{"formula": "MgGeP2", "sg": "I-42d, tetragonal", "case": "+1% biaxial strain in the (100) plane", "xc": "DFT-HSE06", "remark": "without LO-TO splitting", "maximum zone-center phonon frequency (no LO-TO splitting) [cm^-1]": 388}